Simulation summary

According to one-shot HSE06 on r2SCAN+rVV10 orbitals and geometries, a free-standing (011) slab of polar orthorhombic (Pca21) ZrO2 with 8 cation layers (polar axis c, with 1 × (O²⁻ added on the positive face and O²⁻ taken off on the negative face) per 38 Å² cell) (remark: not checked against measurements; includes the effect of the field from its faces' net charge; it may have no barrier to the lower form; rough, as the bare film leaves this phase; only metastable) has an energy change relative to the bare film per pair of surface charges added (negative = favorable) of 2.084 eV.

At the r2SCAN on r2SCAN+rVV10 geometries level, a free-standing (100) film of 8 cation layers cut from tetragonal (P42/nmc) Hf0.5Zr0.5O2 (indexed on a 3.6 × 3.6 × 5.2 Å cell, Hf and Zr in alternate planes, with 4 H2O taken up on each face per 37 Å² cell) (remark: the same calculation in r2SCAN+rVV10 missed its lab check; rough, as the bare film leaves this phase) shows an average adsorption energy E_ads per H2O molecule, referenced to the clean slab (negative if favourable) of -1.068 eV.

According to HSE06 on r2SCAN+rVV10 geometries, a free-standing (001) slab of polar orthorhombic (Pca21) HfO2 with 4 cation layers (bulk polarization along c, 1×2 supercell, transfer of 1 O²⁻ per 52 Å² cell to the positive termination from the negative one, polarity assigned as cleaved) (remark: not checked against measurements; the film left that phase as it relaxed, and what it became depends on the search; rough, as the bare film leaves this phase) has an energy change relative to the bare film per pair of surface charges added (negative = favorable) of 0.615 eV.